Computed values

| Formula | Symmetry | System | Theory | Remark | Result |
|---|---|---|---|---|---|
| reaction Sc(MeCp)3* + H* → Sc(MeCp)2* + MeCpH* on Sc/Si-terminated ScSi(010) (axes c < a < b) | - | MeCpH: 1-methylcyclopentadiene | harmonic transition-state theory on r²SCAN+rVV10//rev-vdW-DF2 | the same calculation in rev-vdW-DF2 missed its lab check on barriers; the saddle is only one stage's, and another may be higher; DFT didn't follow the whole path | log10 k_b (s⁻¹ per site, unit coverages) at 300 °C -0.3 |
| Sn_Ga defect near the interface between amorphous Al₂O₃ and the amorphous InGa₃Zn₂O₈ beneath it | - | layer: amorphous InGa₃Zn₂O₈, distance from interface 1: 6.3 Å, bonded atoms: 4 O | HISS | one site in one model; shallow levels aren't counted | charge state stable throughout the band gap of amorphous InGa₃Zn₂O₈ 1 e |
| monoclinic ZrO2 | P21/c | Ni on Zr's site, net spin 2 μB at charge +2 and 1 μB at charge +1, in a metastable form at charge +2 | HISS | the same atoms are lower as another defect; a lower electronic state was found; the host also self-traps holes; such values missed their lab check | vertical photoionisation energy for hole release from charge state +2 2.22 eV |
| CuAu-I ordered In₀.₅Ga₀.₅As | P4̄m2 | complex of a Be dopant on a Ga site and a Si dopant on an In site, In and Ga in alternate (001) planes (the real alloy is mostly random), charge 0, C1 symmetry, local vibrational mode: the 5th highest of 6 | r2SCAN | - | fraction of the mode's kinetic energy localized on the defect's Si atom 0.81; proportion of the vibrational mode's kinetic energy carried by an As neighbour 2.42 Å away from the Si of the defect (greater share of 2 such neighbours) 0.07; normalized kinetic energy distribution (KED) weight in the mode for a neighboring As atom 2.43 Å away from the defect's Si 0.06; proportion of the vibrational mode's kinetic energy carried by an As neighbour 2.42 Å away from the Si of the defect (lesser share of 2 such neighbours) 0.02; angle between the c axis and the displacement of the defect Si atom 69 ° |
| InAl3P4 | P-43m | Ca on In's site, an ordered alloy | DD-RSH-CAM | not converged with the cell's size; a lower state may be missing; this method missed its lab check on levels | zero-phonon line (ZPL) for electron capture at q = 0 2.03 eV; E_rel (e⁻ capture at q = 0) 0.28 eV; mean energy of the phonons coupled to electron capture by a center of charge 0 34 meV; HR factor S, lower limit (e⁻ capture, charge state 0) 8.2; classical ΔE_b for nonradiative electron capture at charge 0 2.80 eV; photoluminescence peak energy for radiative recombination of a conduction-band electron with the defect in charge state 0 1.76 eV |
| Co(CH₂CHCH₂)(CO)₃(a) → Co(CH₂CHCH)(CO)₃(a) + H(a) on Si-terminated CoSi₂(111) predosed to a coverage of 6.1 I atoms/nm² | - | slab cell with a surface area of 1.49 nm² | harmonic transition-state theory on rev-vdW-DF2 | this method missed its lab check on clean surfaces' barriers; the barrier may be far too high, as the path may not begin at the reactant's lowest pose; the layer rearranges into a higher form than its reference, and a lower one may exist; the search may have missed a lower arrangement of the layer; may be too fast, as any rise to the separated fragments isn't counted | log10 of the forward rate constant in s⁻¹ at 200 °C -1.9; log10 of the forward rate constant in s⁻¹ at 300 °C 0.6; log10 of the forward rate constant in s⁻¹ at 400 °C 2.4; log10 of the reactive sticking probability at 300 °C, assuming no blocking by the layer -13.1 |
| gaseous La(OAc)3 | - | name: tris(acetato)lanthanum | ωB97M-V//ωB97X-D3(BJ) | not checked against measurements; the ion is at best metastable | adiabatic electron affinity EA_ad -0.20 eV; VDE of the anion 0.50 eV |
| a 4-atom Nb cluster on hydroxylated monoclinic HfO2(-111), with 2.3 terminal OH and 2.3 bridging OH per nm² | - | lowest heaped or upright form | r²SCAN+rVV10 | - | closest Nb···Nb contact within the cluster 2.48 Å; closest contact with a surface O atom 2.11 Å; sum of the Bader charges of the cluster atoms 1.07 e; cluster net spin magnetic moment from Hirshfeld analysis 0.2 μ_B; E_adh (vs. isolated cluster at its as-adsorbed geometry, positive if bound) 6.17 eV |
| RuTi | Pm3̄m | Nb dopant on a Ru site, chemical potentials bounded by the elemental phases or spontaneous vacancy formation, competing compounds not considered | PBEsol on r²SCAN geometries | not checked against measurements | solution energy of Nb under Ru-rich conditions, relative to bulk Nb 1.52 eV; solution energy of Nb under Ti-rich conditions, relative to bulk Nb 0.01 eV |
| amorphous In-Ga-Zn oxide (In:Ga:Zn = 3:2:1) | - | O atom (bonded to 3 Ga; 3.71 Å from the defect) at interstitial H (charge -1; as a hydroxyl; nearest metals Ga at 2.6 Å, Ga at 2.6 Å, In at 2.6 Å, Ga at 2.6 Å and In at 2.7 Å) | r2SCAN | not checked against measurements; a learned potential made the glass; it may ionize in a larger cell; metals trap two of the electrons, and in HSE06 such forms are almost never as stable as charge +1; without the cell's charged background, about 0.2 eV higher per unit of positive charge; with the core hole its sign may differ | O 1s binding energy shift in the initial-state approximation, relative to the O mean in the pristine film 0.42 eV; initial-state chemical shift of the O 1s XPS binding energy from the same atom's defect-free value 0.07 eV |
| reaction Rh(cod)(Cp)* → Rh(cod)* + (Cp)* on Rh(211) precovered with 1.1 (Cp) per nm² | - | 1.78 nm² cell, cod: 1,5-cyclooctadiene | rev-vdW-DF2 | this method missed its lab check on clean surfaces' barriers | saddle-point energy with respect to the gaseous reactant -2.38 eV; change in transition-state energy from the clean surface, with both energies relative to the gas 0.55 eV |
| 6L WS₂ stack with AbA BcB CaC BcB AbA BcB stacking | - | site order: bottom to top, uppercase = anion | r²SCAN+rVV10 | not checked against measurements | layer-projected weight of the conduction band minimum (CBM) on layer 5 from the bottom 32 %; layer-projected weight of the conduction band minimum (CBM) on layer 6 from the bottom 10 % |
| diamond-cubic Ge | Fd-3m | Sr on Ge's site, charge -2, Sr relaxed off the site, like an interstitial beside a vacancy, no free-carrier scattering, 1e20 defects/cm³ | r²SCAN + T-matrix and Boltzmann transport | this method missed its lab check on dopants that give free carriers; rough, as an atom is too loosely held to be harmonic | mean phonon scattering rate at 0.5 THz due solely to defect-induced IFC changes 0.39 ns⁻¹; mean phonon scattering rate at 1 THz due solely to defect-induced IFC changes 110 ns⁻¹; mean phonon scattering rate at 1.5 THz due solely to defect-induced IFC changes 64 ns⁻¹; mean phonon scattering rate at 2 THz due solely to defect-induced IFC changes 140 ns⁻¹; mean phonon scattering rate at 3 THz due solely to defect-induced IFC changes 110 ns⁻¹; mean phonon scattering rate at 4 THz due solely to defect-induced IFC changes 59 ns⁻¹ |
| gaseous Si(vinyl) | - | name: vinylsilicon | binary-encounter-Bethe (BEB) theory on G0W0 levels//ωB97X-D3(BJ) | not checked against measurements | peak position of the electron-impact ionization cross section 60 eV |
| antipolar Pbca phase of ZrO₂ with Mg substituted on 6.25% of the cation sites and 3.12% of the O sites vacant for charge compensation | - | epitaxially strained to the (001) plane of the polar phase at -2% biaxial strain, in its own lowest-energy orientation, single Zr₃₀Mg₂O₆₂ SQS | r²SCAN+rVV10 | - | average AIM (Bader) charge of Mg 1.77 e; average AIM (Bader) charge of Zr 2.68 e; average AIM (Bader) charge of O -1.35 e |
| an intermediate of the gas-phase ligand exchange Pt(CH2CHCH2)2 + AlH3 → PtH(CH2CHCH2) + AlH2(CH2CHCH2) | - | singlet, with both the old and the new bonds | PBE0-D3(BJ)//ωB97X-D3(BJ) | not checked against measurements | H(298 K) − ΣH(free reactants, 298 K) -138.4 kJ mol⁻¹ |